Sc on S's site in free-standing monolayer 2H-MoS2 by dielectric-dependent range-separated hybrid r²SCAN (remark: such values missed their lab check) => (0/+1) level relative to the valence band maximum 0.83 eV, (0/+1) level's depth below the conduction band minimum 1.92 eV, vacuum-aligned ε(+1/0) -5.82 eV, (-1/0) level relative to the valence band maximum 1.98 eV, (-1/0) level's depth below the conduction band minimum 0.78 eV, vacuum-aligned ε(0/-1) -4.68 eV
rhombohedral FOY, Cr on the Y site by HSE (remark: less sure for a partly filled d or f shell; the host's gap may be too narrow; this method missed its lab check) => (+1/+2) level relative to the valence band maximum 1.19 eV, (+1/+2) level's depth below the conduction band minimum 5.45 eV, (0/+1) level relative to the valence band maximum 2.84 eV, (0/+1) level's depth below the conduction band minimum 3.79 eV, (-1/0) level relative to the valence band maximum 3.66 eV, (-1/0) level's depth below the conduction band minimum 2.98 eV
monoclinic HfO2 [P21/c], pair made of Mg on the Hf site and Y on the Hf site, lowest-energy configuration for each charge state by DD-r²SCAN (remark: its two charges lie on unlike sites or axes; not checked against measurements) => (-1/0) level relative to the valence band maximum 1.42 eV, pressure coefficient of the (0/-1) transition level relative to the valence band maximum 5 meV/GPa, d[EC − ε(0/-1)]/dP 3 meV/GPa
rhombohedral Bi2Te3 [R-3m], Re on the Bi site by r²SCAN+rVV10 with HSE06 band edges (remark: spin-orbit coupling matters here, and is left out; less sure for a partly filled d or f shell; this method missed its lab check) => (0/+1) level relative to the valence band maximum 0.71 eV, (0/+1) level's depth below the conduction band minimum 0.14 eV
complex of Hf_Mo and a nearby H adatom in unsupported monolayer 2H-MoTe2 by r²SCAN+rVV10 (remark: the same atoms are lower as another defect; such values missed their lab check) => (0/+1) level relative to the valence band maximum -0.17 eV, (0/+1) level's depth below the conduction band minimum 1.34 eV, vacuum-aligned ε(+1/0) -5.24 eV, (-1/0) level relative to the valence band maximum 0.45 eV, (-1/0) level's depth below the conduction band minimum 0.72 eV, vacuum-aligned ε(0/-1) -4.62 eV
InP, Na on the In site, overall spin moment 1 μB when the defect charge is -1, 0 μB when it is -2 by DD-r²SCAN => (-2/-1) level relative to the valence band maximum 0.56 eV, (-2/-1) level's depth below the conduction band minimum 0.92 eV
Si2CN4 [Aea2], Sr on Si's site by DD-RSH-CAM => (-2/-1) level relative to the valence band maximum 2.91 eV, (-2/-1) level's depth below the conduction band minimum 4.55 eV
β-N4Si3 [P63/m], pair made of C on the N site and a Si-on-N antisite, lowest-energy configuration for each charge state by r²SCAN (remark: the pair may not be bound; its two charges lie on unlike sites or axes; not checked against measurements) => (-2/0) level relative to the valence band maximum 3.87 eV, pressure coefficient of the (0/-2) transition level relative to the valence band maximum -7 meV/GPa, d[EC − ε(0/-2)]/dP 22 meV/GPa